A Si-on-F substitution in orthorhombic YF3 [#62] (site 4c, coordination 3 Y + 8 F, d_mean = 2.63 Å) was studied in DD-RSH-CAM (remark: this charge state isn't settled), where its distance from the Si atom to its nearest neighbour, Y (charge -3) equals 2.62 Å, its displacement of the Si atom from the lattice site (charge -3) equals 1.16 Å, its distance from the Si atom to its nearest neighbour, Y (charge -4) equals 2.77 Å, its displacement of the Si atom from the lattice site (charge -4) equals 1.36 Å, its distance from the Si atom to its nearest neighbour, Y (charge -5) equals 2.72 Å and its displacement of the Si atom from the lattice site (charge -5) equals 1.35 Å.